First-principles data

Task: estimate the r2SCAN+U result for Rb2NaFeF6 in Fm-3m.
Answer: bulk modulus B0 48 GPa

Task: estimate the r²SCAN result for the (111) surface of Gd5Y3O12 in I212121 (remark: with the H2O split).
Answer: ΔE_ads(H2O) at a metal/metalloid cation site -2.30 eV

Q: What does r²SCAN give for YMoN2 in C2/m, monoclinic?
A: The average surface energy of the equilibrium crystal shape is 1.07 J/m^2, the fractional area of the dominant set of symmetry-equivalent faces on the Wulff polyhedron is 66 %, the degree of flatness of the equilibrium particle shape is 1.017, the degree of elongation of the equilibrium particle shape is 1.01, the Wulff crystal sphericity is 0.81 and the E_f of a 5 nm nanoparticle is -1.020 eV per atom.

Q: What does r²SCAN give for the (011) surface of InGa2AlO6 in Pna21?
A: The E_surf is 1.17 J/m^2.

Task: estimate the r²SCAN result for NdPtAl3(1 1 2) in I4mm, tetragonal.
Answer: E_surf 1.36 J/m^2

Task: estimate the r²SCAN result for the (321) surface of Nb6PdPt in Pm-3.
Answer: E_surf 2.53 J/m^2

When NbAs (tetragonal, I41md) is measured, the density is 7.93 g/cm³.
Q: What does r²SCAN give for NbAs in Fm-3m, cubic (nonmagnetic calculation)?
A: The calculated density is 7.67 g cm⁻³, the E_coh per atom is 4.99 eV per atom and the DOS at EF is 0.863 per eV per atom.

Task: estimate the r²SCAN result for Tm3Mg3ZnGa2 in P-62m, hexagonal.
Answer: modulus of rigidity (G) 45 GPa and Young modulus 110 GPa